Simulation summary

## Th3Ni4Si4 (Immm, no. 71)
DFT (r2SCAN) results
electrons per atom (filled shells, Th 6d): 2.9
band centre from the Fermi level (filled shells, Th 6d): -2.63 eV
electrons per atom (filled shells, Th 5f): 0.5
band centre from the Fermi level (filled shells, Th 5f): -1.83 eV
electrons per atom (filled shells, Ni 3d): 8.8
band centre from the Fermi level (filled shells, Ni 3d): -2.16 eV

## Pd3Au2Sn (Cmmm)
DFT (r2SCAN) results
electrons per atom (filled shells, Sn 5p): 2.6
band centre from the Fermi level (filled shells, Sn 5p): -4.37 eV